1. Si(110) with every top Si atom bearing a single F, etch step (*Si)SiF3 + Cl(g) → *Si• + SiClF3(g) (Cl• breaking the last Si-Si back bond; once the site has reacted with 2 F2), periodic surface cell, 1.25 nm² in area: rev-vdW-DF2//r²SCAN+rVV10 (remark: not checked against measurements) desorption energy (E_des) of the gas-phase product 0.22 eV
2. alpha-cristobalite SiO2 (101) surface, single silanol coverage 4.9 /nm², reaction O-V(NMe2)3* → O-V(NMe2)(NMeCH2)* + HNMe2 (hydrogen transfer between ligands; following O-H* + V(NMe2)4 → O-V(NMe2)3* + HNMe2; the grafted V is bonded to one O of the surface), slab model with a 1.63 nm² lateral cell: r²SCAN+rVV10 (remark: not checked against measurements; the reference surface isn't in its lowest form) E_des of the gaseous product 0.96 eV